DFT results

PBEsol predicts that the band of the Si-O stretch of OH bonded to Si (mixed with the motion of the slab's own bonds; one mode per cell) at the reacting site after the step O-HfBr3* + H2S → O-HfBr2(SH)* + HBr (earlier: HfBr4 binds at O-H and loses Br as HBr) on α-cristobalite SiO2(101) with 4.9 single silanols per nm² (1.6 nm² cell) (remark: not checked against measurements; the product may have lower forms; rough, from few k-points) has an IR intensity per cell summed over both in-plane directions of 170 km/mol.